HfPdSi (space group Pnma), neutral Si self-interstitial, pure-element reservoirs, 24-atom supercell
functional: DFT (PBE)
defect formation energy: 4.2 eV

α-Ga2O3 (space group R-3c), (0001) surface, 6.8 Å film
functional: HSE06@PBE
CBM depth below vacuum: 3.9 eV
experiment: Ga2O3 (C2/m): electron affinity 4 eV

Au5CuSn6 (space group R-3), neutral Sn vacancy, pure-element reservoirs, 24-atom supercell
functional: DFT (PBEsol)
defect formation energy: 1.5 eV

ordered Ge0.4Si0.6 (space group P-1), Sb substitutional on Si (next to 3 Ge and 1 Si), 1/18 substitution
functional: DFT (r2SCAN)
computed largest E_g near the Fermi energy: 0.603 eV
computed energy gap between occupied and unoccupied states: 0.000 eV

HfMoN2 (11-20) surface (space group P-6m2), 8.8-Å-thick slab
functional: DFT (PBE)
remark: doubtful: it includes the strain energy of another functional's geometry
specific surface energy: 2.1 J/m2

RbZnBr3 (space group P63/mmc), (10-10) surface, 19.1 Å film
functional: DFT (PBEsol)
mean distance to the closest neighbouring atom: 2.788 angstrom
distance between the top and bottom atomic planes of the slab: 16.86 angstrom
shortest interatomic distance d_min: 2.558 angstrom

GaAlS3 (space group Cc)
functional: DFT (PBEsol)
ε(0): 10

C (space group Ia-3), (001) surface, 8.9 Å film, hydrogen-capped
functional: DFT (PBEsol)
CBM depth below vacuum: 0.9 eV